The (100) surface of SrAuBi2 (P4/nmm) (9.5 Å film) was studied in r2SCAN+SOC (remark: doubtful: it includes the strain energy of another functional's geometry), where its γ_surf equals 0.43 J m-2. a (110)-oriented Fe₅Si surface (#123) (7.9 Å thin film) was studied in HSE06, where its calculated energy gap equals 0.00 eV. SrHN (Cmcm) was studied in HISS, where its calculated Eg^dir equals 2.995 eV and its orientationally averaged effective hole mass (harmonic average) equals 0.652 m₀. Within OFR2, Ag₁₆Bi₃Ca₄Sb (#215) is found to have a volume of 20.7 Å³ per atom. Within PBEsol, a neutral vanadium monovacancy (v_V) in CLaSi₂V₂ (#123) (24-atom host supercell, chemical potentials taken from the elemental phases) is found to have an E_f of 4.03 eV. Within r2SCAN, N substituting for O in MgCdZn2O4 (I-4) (1 in 16) is found to have a net spin magnetization integrated over the cell of 1 μ_B and a maximum site-projected spin moment of 0.585 μ_B. Within PBEsol, Li substituting for Mn in TiVWMn (F-43m) (1 in 8) is found to have an electronic DOS in a window of about ±0.4 eV centered on the Fermi energy of 1.132 states/eV per atom. Within vdW-DF3-opt1, a (110)-oriented AlCuIrRu surface (#99) (8.1 Å thin film) is found to have an electronic DOS in a window of about ±0.2 eV centered on the Fermi energy of 0.833 states/eV per atom. CuEuGa₂ (#63) was studied in r2SCAN, where its VRH Poisson's ratio equals 0.279, its polycrystalline P-wave velocity equals 3.728 km/s, its transverse sound velocity vt of the polycrystalline aggregate equals 2.063 km/s and its Debye characteristic temperature from elastic data equals 253.7 K. In2Al3GaN6 (Pm) was studied in PBEsol, where its orientationally averaged effective hole mass (harmonic average) equals 0.988 m₀ and its alloy formation enthalpy from the Pmn21 parent compounds InGa₂N₃ and InAl₂N₃ equals -3.753 meV atom⁻¹. Within SevenNet-l3i5 (machine-learned potential), Ge₄SiSn (#8) is found to have a K0 of 65 GPa. Ga₄Pd₃Pt (#146) was studied in r2SCAN, where its unit-cell edge length a equals 6.956 angstrom and its c-axis length equals 8.461 angstrom. Within HSE06, a neutral Te monovacancy (V_Te) in AsAuTe (#62) (24-atom host supercell, chemical potentials taken from the elemental phases) (remark: doubtful: it includes the strain energy of another functional's geometry) is found to have an E_f of 1.39 eV. Within SevenNet-l3i5 (machine-learned potential), a neutral Si monovacancy (v_Si) (next to 3 Ge, 4 Mo, 2 Si and 1 V) in Ge₅Mo₃Si₃V (#6) (24-atom host supercell, chemical potentials taken from the elemental phases) is found to have an E_f of 1.88 eV. Neutral Ca on the Ni site (Ca_Ni) (site 2 of 4) in Ca₃Ni₈Y (#8) (cell size N_atoms = 36) was studied in LDA, where its electronic DOS in a window of about ±0.4 eV centered on the Fermi energy equals 0.784 states/eV per atom. Within PET-OMat-S (machine-learned potential), a (001)-oriented Ga₆Ti₅V surface (#71) (5.8 Å thin film) is found to have a γ_surf of 1.34 J m-2. a (110)-oriented L21 GaPd₂Sc surface (20.0 Å thin film) was studied in LDA, where its electronic DOS in a window of about ±0.2 eV centered on the Fermi energy equals 0.537 states/eV per atom. Within PBEsol, MgRhRuZr (#216) (remark: without LO-TO splitting) is found to have a top zone-centre optical mode of 307 cm⁻¹. a (100)-oriented Ag₂AsSe₃ surface (#44) (9.1 Å thin film) was studied in PET-OMAD-S (machine-learned potential), where its γ_surf equals 0.22 J m-2. Within PBEsol, a (10-10)-oriented As₂BaCu₄ surface (#166) (6.0 Å thin film) is found to have a γ_surf of 0.90 J m-2. A neutral Te monovacancy (V_Te) (6-fold site) in NbTe₅ (#63) (Nb-rich case, periodic cell with 36 atoms) was studied in HSE06+D3(BJ) (remark: doubtful: it includes the strain energy of another functional's geometry), where its E_f equals 0.62 eV. Within HSE06, a (100)-oriented IrPd₂Zn₅ surface (#139) (3.9 Å thin film) is found to have a calculated energy gap of 0.00 eV. Ge₉Sn (#8) was studied in HSE06, where its electronic DOS in a window of about ±0.4 eV centered on the Fermi energy equals 0.013 states/eV per atom. a (11-20)-oriented Al₃As₄In surface (#156) (10.2 Å thin film) was studied in HSE06, where its γ_surf equals 0.61 J m-2. Within WC, Mo₃N₄Ta₄W (#107) (remark: doubtful: it includes the strain energy of another functional's geometry) is found to have an alloy formation enthalpy from the P4/nmm parent compounds TaMoN and TaWN of -0.935 meV atom⁻¹. Within HSE06, a neutral O interstitial defect (Oᵢ) in GaHf₂N (#194) (cell size N_atoms = 32) is found to have an electronic DOS in a window of about ±0.4 eV centered on the Fermi energy of 0.242 states/eV per atom. Pd9PtAl4 (P1) (far pair) was studied in SOGGA, where its electronic DOS in a window of about ±0.4 eV centered on the Fermi energy equals 0.386 states/eV per atom. Within r2SCAN, a (10-10)-oriented Ge₂PdY₃Zn₃ surface (#189) (5.9 Å thin film) is found to have a work function φ of 3.12 eV. Within rMS-RPBEl, a (001)-oriented C₄NbTa₄ surface (#87) (8.9 Å thin film) (remark: doubtful) is found to have an electronic DOS in a window of about ±0.2 eV centered on the Fermi energy of 0.399 states/eV per atom. Within PBEsol, O substituting for F in LiF (I4/mmm) (under -1.6% of biaxial strain in the (001) plane, 12.5% O) is found to have a net spin magnetization integrated over the cell of 1 μ_B and a maximum site-projected spin moment of 0.672 μ_B. Within r2SCAN, a neutral Nb monovacancy (V_Nb) in CHf₃N₂Nb (#44) (35-atom host supercell, chemical potentials taken from the elemental phases) is found to have an E_f of 3.48 eV. N substituting for O (next to 2 Sb and 1 Sc) in ScSbO4 (C2/c) (1 in 16) was studied in r2SCAN, where its net spin magnetization integrated over the cell equals 1 μ_B and its maximum site-projected spin moment equals 0.708 μ_B.